Cd1 I1 (space group C2/m); DD-r2SCANH with spin-orbit coupling; computed E_g 3.20 eV
Pb2TeS (space group R-3m); HSE; computed E_g 0.96 eV
F6 Li3 Rh1 (space group R3), start: r²SCAN; GW (G0W0@r2SCAN); computed E_g 6.51 eV
B1 Ge1 Li1 O4 (space group I-4); HSE; computed E_g 6.83 eV
Ac1 P1 Pt1 (space group P6_3/mmc); r²SCAN; computed E_g 0.00 eV
K2 Na1 P1 (space group P6_3/mmc); HSE; computed E_g 1.04 eV
LaBi3O4I4 (space group Amm2); HSE; computed E_g 2.49 eV
O3 W1 (space group P6mm); HSE; computed E_g 3.75 eV; vs measured: O3 W1 (phase not stated): band gap = 2.7 eV (indirect, approximate)
Os1 Pt2 Sc3 Sn3 (space group P-62m); r²SCAN; computed E_g 0.00 eV
In2Bi (space group P63/mmc); r2SCAN+rVV10; computed E_g 0.00 eV
Ag1 S2 Sc1 (space group Cm); HSE; computed E_g 2.00 eV
Hf1 O6 Pb1 Sn1 (space group P4_2nm); HSE06+D3; computed E_g 3.15 eV